First-principles data

Al₂CuAgSe₄ (space group I-42m, no. 121) by r²SCAN => rms thermal displacement of Se atoms parallel to c at 298 K 0.103 Å, rms displacement of Se perpendicular to c at 298 K 0.108 Å
Zn₂Rh₄ZrMg (space group P4/mmm, no. 123) by r²SCAN => intrinsic resistivity at 300 K 9 μΩ cm
K₂P₂S₆ (space group Immm, no. 71) by r²SCAN + SOC => S_undoped(900 K) with DOS scattering -274 μV/K
GaPd₂Ti₂Sb (space group I-42d, no. 122) by r²SCAN => second-order elastic constant C11 182 GPa, second-order elastic constant C12 111 GPa, second-order elastic constant C13 110 GPa, second-order elastic constant C33 180 GPa, second-order elastic constant C44 66.5 GPa, second-order elastic constant C66 66.4 GPa
SrBa₂Te₃ (space group P-3m1, no. 164) by r²SCAN+rVV10 => E_f -2.1 eV per atom
AlPt₂ (space group Pnma, no. 62), platinum 4f core state, reference: platinum, in space group 225 by r²SCAN => EB referred to the Fermi level 71.68 eV, chemical shift of the core level 0.61 eV, initial-state core-level shift 0.03 eV, BE shift due to core-hole screening 0.58 eV
PtMnSe₄ (space group C2/m, no. 12) by r²SCAN+rVV10 (remark: without LO-TO splitting) => maximum zone-center phonon frequency (no LO-TO splitting) 279 cm^-1
Mn₂Sr₂OSe₂F₂ (space group I4/mmm, no. 139), at 300 kelvin by r²SCAN => κ_lat 1.7 W/(m K), kL (no isotope scattering) 1.7 W/(m K), lattice thermal conductivity including grain-boundary scattering (100 nm grains) 1.5 W/(m K), lattice thermal diffusivity 0.80 mm²/s, ρc_v 2.13 MJ/(m³ K), heat-capacity-weighted anharmonic phonon linewidth as a percentage of frequency 6.1
BiCaBS₄ (space group C2/m, no. 12) by r²SCAN+rVV10 (remark: without LO-TO splitting) => maximum zone-center phonon frequency (no LO-TO splitting) 888 cm^-1
ScCuSrSe₃ (space group P2₁/m, no. 11) by r²SCAN => wavenumber of the most intense infrared band 176 cm^-1, intensity of the strongest IR band 727 km/mol, total infrared absorption intensity 1948 km/mol, highest polar longitudinal optical phonon frequency 283 cm^-1
ZnAl2Te3Se (space group P1) by r²SCAN+rVV10 and r²SCAN => maximum e33 over all directions 0.10 C/m², maximum longitudinal piezoelectric strain constant 1.5 pC/N, largest shear piezoelectric modulus d 2.7 pC/N, absolute value of the hydrostatic piezoelectric modulus dh 0.5 pC/N, maximum g33 over all directions 18.4 mV m/N, maximum piezoelectric coupling k² for the thickness mode 0.2 %
SrCaMo2O8 (space group I-4m2) by r²SCAN (remark: signs depend on the cell's orientation) => optical-phonon contribution to the Pockels tensor element r13 1.03 pm/V, optical-phonon contribution to the Pockels tensor element r51 0.36 pm/V